Calculated properties

| compound | symmetry | system | method | result |
|---|---|---|---|---|
| CuAu-ordered Ga2SbAs | - | - | G0W0 from r²SCAN (with r²SCAN's spin-orbit coupling added) | theoretical direct QP gap (G₀W₀+SOC) 0.51 eV; smallest vertical gap minus band gap by single-shot GW including spin-orbit effects 0.00 eV |
| Ca6SnO8 | Fm-3m | - | Boltzmann equation in r²SCAN | off-diagonal fraction κOD/κL at room temperature (BTE, r2SCAN) 4.38 %; max-to-min anisotropy ratio of the phonon thermal conductivity at room temperature from r²SCAN BTE calculations 1.00; minimum principal component of κph(300 K) from the BTE at the r²SCAN level 8.66 W/(m K); r2SCAN BTE mode-averaged phonon linewidth normalized by frequency at room temperature 1.66 %; average κL (r2SCAN, 300 K) 8.7 W/(m K) |
| double perovskite Ba2InNbO6 | - | - | r²SCAN with the gap of HSE06, with independent particles | Im(ñ) of the film at 248 nm 0.00; Re(ñ) of the film at 248 nm 2.57 |
| CuPdO2 | #53 | - | r2SCAN meta-GGA | mass density 7.25 g/cm³; E_hull (compound itself excluded from the hull) -33 meV per atom; atomisation energy per atom 4.13 eV atom⁻¹ |
| YCo3Ga2 | #191 | - | r2SCAN meta-GGA | largest atomic magnetic moment 1.87 Bohr magnetons; μ0M 0.00 T; absolute DOS spin polarization at EF 0.00 %; FM stabilisation energy against the most favourable competing order -12 meV per magnetic atom |
| Ba2YBiO6 | R-3 | - | r²SCAN, of the electrons alone, at long wavelengths | linear birefringence 0.016; optical index n 2.088 |
| Ta2CrB6 | #191 | (10-13) surface | r2SCAN meta-GGA | E_vac − EF 4.6 eV |
| YRhGa | #62 | - | r²SCAN with the coupling to phonons | Sommerfeld coefficient γ (r2SCAN, SOC-corrected where applicable) 6.51 mJ/(mol K²) |
| InAsSe | #36 | - | HSE06 hybrid DFT | theoretical band gap 1.6 eV |
| CdSnSbP | #9 | - | r2SCAN meta-GGA | bulk elastic modulus 52 GPa |
| MgP4O6Cl10 | #2 | - | HSE06 hybrid DFT | theoretical band gap 5.5 eV |
| Ba2IrSiO6 | Fm-3m | - | r²SCAN, with independent particles | Im(ñ) of the film at 248 nm 0.52; Re(ñ) of the film at 248 nm 2.18 |
| Mg4ZnTe5 | R3m | - | r2SCAN meta-GGA | clamped-ion permittivity ε∞ computed with the r2SCAN functional 5.49 |
| SrPd2Bi2 | #11 | (010) surface | r²SCAN+rVV10 | E_vac − EF 4.0 eV |
| NaCl-type LaTe | - | - | r2SCAN meta-GGA | G-modulus 23 GPa; modulus of elasticity 62 GPa |
| Mn3Rh13 | #229 | (110) surface | r2SCAN meta-GGA | surface formation energy 2.4 J/m² |